crystal; symmetry; case; experiment; theory; remark; ε(0)
Na2RbPS4; I-42m; -; -; SOGGA; -; 7
NbAlBa2O6; Fm-3m, #225; -; -; DFT-r2SCAN; doubtful: two programs disagree under PBEsol; 28
Be3CdTe4; R3m, #160; -; -; DFT-PBEsol; -; 10
GaB4AsP3Sb; P1; -; -; DFT-r2SCAN; -; 11
Sc2InYN4; Cmmm; -; -; DFT-PBEsol; doubtful; 104
Mg2CaSe3; P-3m1, #164; -; -; DFT-PBEsol; -; 16
YLi2RbCl6; R-3, #148; -; -; SG4; -; 7
NaTlCaS2; C2/m; -; -; DFT-r2SCAN; -; 15
YCuOSe; P4/nmm; at 7.5 GPa; -; N12; -; 16
CsBaP; P4/nmm; -; -; DFT-PBEsol; doubtful; 11
orthorhombic perovskite TiBaO3; -; +2.25% shear, axes [100] and [001]; unstrained TiBaO3 (orthorhombic, Amm2): static permittivity = 800 (213 to 268 K, approximate, below 1e8 Hz); DFT-r2SCAN; -; 43
LiNbO3-type SnZnO3; R3c, #161; under uniaxial strain of +3% in the [1-100] direction; -; DFT-PBEsol; doubtful; 18
Cd2Be2Se3S; Cm, #8; fixed Be2Zn2Se3S cell; -; DFT-r2SCAN; -; 9
TiGa3AlO8; Cm, #8; pressure: 10 GPa; -; DFT-PBEsol; -; 31
AlYSc2O6; R-3, #148; -; -; DFT-PBEsol; -; 16
Na2SiP2; Ibam, #72; -; -; DFT-PBEsol; doubtful; 15